cesium barium chromium fluoride (CsBa<sub>2</sub>Cr<sub>2</sub>F<sub>11</sub>) (I4/mmm) by r²SCAN+U → m<sub>e</sub>* (∥ ab) 8.8 mₑ, electron effective mass along c 3.1 mₑ
Cu2CdGeTe3Se (Cm) by r²SCAN+rVV10 → m<sub>e</sub>* (15° from [100]) 0.18 mₑ, electron effective mass m<sub>e</sub>* along the b direction 0.19 mₑ, effective electron mass at 15° to the ab-plane normal 0.26 mₑ
tetragonal Na<sub>3</sub>SbS<sub>4</sub> (P-42<sub>1</sub>c) by DFT (r2SCAN) → m<sub>e</sub>* (∥ ab) 1.1 mₑ, electron effective mass along c 1.0 mₑ
FrAuBr<sub>2</sub>Cl (I4/mmm) by r²SCAN+rVV10 → m<sub>e</sub>* (∥ ab) 0.12 mₑ
Tl<sub>2</sub>CdI<sub>2</sub>Cl<sub>2</sub> (I4/mmm) by r²SCAN+rVV10 → m<sub>e</sub>* (∥ ab) 0.42 mₑ, electron effective mass along c 0.25 mₑ
C<sub>8</sub>H<sub>9</sub>NO<sub>2</sub>S (P-1) by r²SCAN+rVV10 → conduction-band effective mass at 9° to the b direction 1.7 mₑ, effective electron mass at 7° to the [10−1] direction 5.1 mₑ, effective electron mass at 20° to the [1−11] direction 17 mₑ
CmH2Br (R-3m) by r²SCAN+rVV10 → m<sub>e</sub>* (∥ ab) 3.6 mₑ, electron effective mass along c 40 mₑ
CsK2I3 (Immm) by r²SCAN+rVV10 → electron effective mass along [100] 0.35 mₑ, electron effective mass m<sub>e</sub>* along the b direction 0.36 mₑ, electron effective mass along c 0.36 mₑ